Simulation summary

compound; space group; system; functional; result
PdK2Br3F; Amm2; -; r2SCAN; volume 28.3 Å3/atom
SrRh2Ga2; I4/mmm; -; r2SCAN; volume 19.2 Å3/atom
calcium magnesium phosphide (CaMg2P2); P-3m1; start: r²SCAN; G0W0@r2SCAN; "minimum direct band gap Eg (G0W0 on r2SCAN) 3.65 eV; G₀W₀/r²SCAN gap difference Eg(direct) − Eg(fundamental) 1.03 eV"
potassium tantalum selenide (K3TaSe4); I-43m; -; r2SCAN+rVV10; formation energy per atom -1.30 eV per atom